Pm4O5Se in P-3m1
functional: r²SCAN
average volume per atom: 16.9 Å³ per atom

Fe2RhBO6 in P21/c
functional: r2SCAN+U
theoretical energy band gap: 1.32 eV